compound, space group, system, theory, remark, result
IrCo, I41/amd, -, PBEsol+DMFT, -, largest lasting moment of a d shell in the paramagnet 0.406 μB; largest instantaneous moment of a d shell 1.534 μB; mass enhancement of the quasiparticles 1.517
Cr5S8, No. 12, -, PBEsol+DMFT, not the ground state, largest lasting moment of a d shell in the paramagnet 3.112 μB; largest instantaneous moment of a d shell 3.359 μB
inverse perovskite InTi3N, -, "Ca substituting for In, 1 in 8", PBEsol+DMFT, -, largest lasting moment of a d shell in the paramagnet 0.273 μB; largest instantaneous moment of a d shell 1.627 μB
TiMnPd6, P4/mmm, "neutral Ti vacancy, 32-atom cell", PBEsol+DMFT, -, largest lasting moment of a d shell in the paramagnet 4.140 μB; largest instantaneous moment of a d shell 4.215 μB